Computed values

Within CHGNet 0.3.0 (machine-learned potential), tetragonal CoNiSn2Sr in P4/nmm, tetragonal (+1% biaxial strain in the (001) plane, other dimensions held) is found to have an energy relative to the unstrained cell of 1.926 meV/atom and a mean in-plane stress, positive in tension of 1.406 GPa. trigonal As3B2Ga2Sb in P3m1, trigonal (+2% biaxial strain in the (10-10) plane, other dimensions held) was studied in LDA, where its density of states within about 0.2 eV of the Fermi level equals 0.187 states/eV per atom. Within r2SCAN, AgAuCu4 in C2/m (-0.5% uniaxial strain along [010]) is found to have a longest distance from Cu to its first shell of neighbours of 2.868 Å and a mean transverse strain of 0.226 %. Within TASK, orthorhombic Ge2PbSi5 in Pmm2, orthorhombic (at 6 GPa) (remark: doubtful: so small a gap may close between the k-points) is found to have a median energy of the optical transitions of 4.405 eV. Ba3Ga4Pb2 in C2/m was studied in r2SCAN, where its volume equals 31.9 Å³/atom. Within rMS-RPBEl, monoclinic AuF4Pt in C2/m, monoclinic is found to have a volume of 19.1 Å³/atom. Within OFR2, orthorhombic Hg4PbS3Se2 in Imm2, orthorhombic (remark: doubtful: it includes the strain energy of another functional's geometry) is found to have a formation energy of -0.23 eV/atom. Within PBEsol, tetragonal Co4Mn3 in I4mm, tetragonal is found to have a net magnetic moment of 1.71 μB/atom.